Calculated properties

We ran r2SCAN+rVV10 on BaTiO3 (perovskite, 8 f.u. cell, 2 Ca in place of Ba) (one quasi-random cell, stress-free, space group P4mm) (remark: not checked against measurements) and found that its ECN of Ba is 11.8, its maximum deviation of barium from its ideal crystallographic position is 0.11 Å, its average bond length at the Ti sites is 1.948 Å, its shortest Ti bond length is 1.826 Å, its ECN of Ti is 5.4 and its maximum deviation of titanium from its ideal crystallographic position is 0.19 Å.
We ran r2SCAN+rVV10 on the polar Pca2₁ phase of ZrO2 with 3.12 cat.% Ba and compensating vacancies on 1.56% of O sites ((001) film at +1% biaxial strain, one quasi-random Zr31BaO63 cell) and found that its effective coordination number (ECN) of Ba is 7.0, its d_mean(Ba), bond length is 2.608 Å, its effective coordination number (ECN) of Zr is 6.6, its d_mean(Zr), bond length is 2.149 Å, its effective coordination number (ECN) of O is 3.3 and its d_mean(O), bond length is 2.150 Å.
When the polar Pca2₁ phase of HfO2 with 3.12 cat.% Ba and compensating vacancies on 1.56% of O sites ((111) film at +3% biaxial strain, one quasi-random Hf31BaO63 cell) is calculated with r2SCAN+rVV10, the effective coordination number (ECN) of Ba is 7.0, the d_mean(Ba), bond length is 2.613 Å, the effective coordination number (ECN) of Hf is 6.4, the d_mean(Hf), bond length is 2.135 Å, the effective coordination number (ECN) of O is 3.2 and the d_mean(O), bond length is 2.137 Å.
When tetragonal P42/nmc Hf0.5Zr0.5O2 with Ba substituting 3.12% of the cation sites and charge-compensating vacancies on 1.56% of the O sites (clamped to the polar phase's (111) plane at -1% biaxial strain, in its own lowest orientation, one quasi-random Zr16Hf15BaO63 cell) is calculated with r2SCAN+rVV10 (remark: the tetragonal cell is distorted, and is tetragonal only on average), the effective coordination number (ECN) of Ba is 8.4, the d_mean(Ba), bond length is 2.623 Å, the effective coordination number (ECN) of Hf is 6.6, the d_mean(Hf), bond length is 2.124 Å, the effective coordination number (ECN) of Zr is 6.9 and the d_mean(Zr), bond length is 2.159 Å.
We ran r2SCAN+rVV10 on the polar Pca2₁ phase of ZrO2 with 6.25 cat.% Ba and compensating vacancies on 3.12% of O sites ((111) film at 0% biaxial strain, one quasi-random Zr30Ba2O62 cell) and found that its effective coordination number (ECN) of Ba is 6.8, its d_mean(Ba), bond length is 2.611 Å, its effective coordination number (ECN) of Zr is 6.5, its d_mean(Zr), bond length is 2.139 Å, its effective coordination number (ECN) of O is 3.2 and its d_mean(O), bond length is 2.140 Å.
When SrTiO3 (perovskite, 8 f.u. cell, 4 Ba in place of Sr) (one quasi-random cell, (001) film at +1% biaxial strain, space group Ama2) is calculated with r2SCAN+rVV10 (remark: not checked against measurements; for one orientation of the dopants), the ECN of Ba is 11.9, the maximum deviation of barium from its ideal crystallographic position is 0.09 Å, the average bond length at the Ti sites is 1.951 Å, the shortest Ti bond length is 1.858 Å, the ECN of Ti is 5.5 and the maximum deviation of titanium from its ideal crystallographic position is 0.19 Å.
We ran r2SCAN+rVV10 on a rocksalt-structured SrO/BaO superlattice with (001) interfaces (2 and 2 cation planes in turn, stress-free, space group P4/nmm) (remark: not checked against measurements) and found that its ECN of Ba is 5.8, its maximum deviation of barium from its ideal crystallographic position is 0.08 Å and its maximum deviation of oxygen from its ideal crystallographic position is 0.19 Å.
When monoclinic (P21/c) Hf0.5Zr0.5O2 with Ba on 6.25% of the cation sites and compensating vacancies on 3.12% of the O sites (clamped to the polar phase's (001) plane at -2% biaxial strain, in its own lowest orientation, one quasi-random Hf15Zr15Ba2O62 cell) is calculated with r2SCAN+rVV10, the effective coordination number (ECN) of Ba is 5.9, the d_mean(Ba), bond length is 2.566 Å, the effective coordination number (ECN) of Hf is 6.5, the d_mean(Hf), bond length is 2.107 Å, the effective coordination number (ECN) of Zr is 6.4 and the d_mean(Zr), bond length is 2.119 Å.
When anatase-phase TiO2 with 1 Ba substituted for Ti and 2 H inserted interstitially in a cell of 8 formula units (lowest arrangement found, stress-free, space group Cm) is calculated with r2SCAN+rVV10 (remark: not checked against measurements), the ECN of Ba is 5.9, the maximum deviation of barium from its ideal crystallographic position is 0.55 Å, the maximum deviation of oxygen from its ideal crystallographic position is 1.11 Å, the average bond length at the H sites is 0.967 Å, the shortest H bond length is 0.966 Å and the ECN of H is 1.
When a (111) SrTiO3/BaTiO3 perovskite SL (1 and 1 cation planes in turn, stress-free, space group R3m) is calculated with r2SCAN+rVV10 (remark: not checked against measurements), the ECN of Ba is 11.9, the maximum deviation of barium from its ideal crystallographic position is 0.07 Å, the average bond length at the Ti sites is 1.956 Å, the shortest Ti bond length is 1.894 Å, the ECN of Ti is 5.6 and the maximum deviation of titanium from its ideal crystallographic position is 0.13 Å.
When monoclinic (P21/c) HfO2 with Ba on 6.25% of the cation sites and Mo on 6.25% of the cation sites (stress-free, one quasi-random Hf28Ba2Mo2O64 cell) is calculated with r2SCAN+rVV10, the effective coordination number (ECN) of Ba is 6.5, the d_mean(Ba), bond length is 2.496 Å, the effective coordination number (ECN) of Hf is 6.3, the d_mean(Hf), bond length is 2.115 Å, the effective coordination number (ECN) of Mo is 5.2 and the d_mean(Mo), bond length is 1.893 Å.
When anatase-phase TiO2 with 1 Ba substituted for Ti and 2 H inserted interstitially in a cell of 16 formula units (lowest arrangement found, stress-free, space group C2) is calculated with r2SCAN+rVV10 (remark: not checked against measurements), the ECN of Ba is 6, the maximum deviation of barium from its ideal crystallographic position is 0.26 Å, the maximum deviation of oxygen from its ideal crystallographic position is 0.99 Å, the average bond length at the H sites is 0.971 Å, the shortest H bond length is 0.971 Å and the ECN of H is 1.
When monoclinic Hf0.5Zr0.5O2, space group P21/c, with Ba on 6.25% and Ta on 12.5% of cation sites (stress-free, one quasi-random Hf13Zr13Ta4Ba2O64 cell) is calculated with r2SCAN+rVV10 (remark: the monoclinic phase is strongly distorted), the effective coordination number (ECN) of Ba is 7.3, the d_mean(Ba), bond length is 2.530 Å, the effective coordination number (ECN) of O is 3.0 and the d_mean(O), bond length is 2.110 Å.
We ran r2SCAN+rVV10 on antipolar orthorhombic (Pbca) ZrO2 doped with 3.12 cat.% Ba, charge-compensated by oxygen vacancies on 1.56% of the O sites (stress-free, one quasi-random Zr31BaO63 cell) and found that its effective coordination number (ECN) of Ba is 7.1, its d_mean(Ba), bond length is 2.616 Å, its effective coordination number (ECN) of Zr is 6.7, its d_mean(Zr), bond length is 2.145 Å, its effective coordination number (ECN) of O is 3.3 and its d_mean(O), bond length is 2.144 Å.
We ran r2SCAN+rVV10 on the polar Pca2₁ phase of HfO2 with 3.12 cat.% Ba and compensating vacancies on 1.56% of O sites (stress-free, one quasi-random Hf31BaO63 cell) and found that its effective coordination number (ECN) of Ba is 6.9, its d_mean(Ba), bond length is 2.589 Å, its effective coordination number (ECN) of Hf is 6.7, its d_mean(Hf), bond length is 2.129 Å, its effective coordination number (ECN) of O is 3.3 and its d_mean(O), bond length is 2.129 Å.
When tetragonal P42/nmc Hf0.25Zr0.75O2 with Ba substituting 6.25% of the cation sites and charge-compensating vacancies on 3.12% of the O sites (stress-free, one quasi-random Zr23Hf7Ba2O62 cell) is calculated with r2SCAN+rVV10 (remark: the tetragonal cell is distorted, and is tetragonal only on average), the effective coordination number (ECN) of Ba is 7.7, the d_mean(Ba), bond length is 2.628 Å, the effective coordination number (ECN) of Zr is 6.6, the d_mean(Zr), bond length is 2.146 Å, the effective coordination number (ECN) of Hf is 6.4 and the d_mean(Hf), bond length is 2.132 Å.
When Hf0.5Zr0.5O2:Ba (3.12 cat%) in the monoclinic P21/c phase with compensating V_O on 1.56% of sites (stress-free, one quasi-random Zr16Hf15BaO63 cell) is calculated with r2SCAN+rVV10, the effective coordination number (ECN) of Ba is 5.8, the d_mean(Ba), bond length is 2.547 Å, the effective coordination number (ECN) of Hf is 6.6, the d_mean(Hf), bond length is 2.125 Å, the effective coordination number (ECN) of Zr is 6.6 and the d_mean(Zr), bond length is 2.140 Å.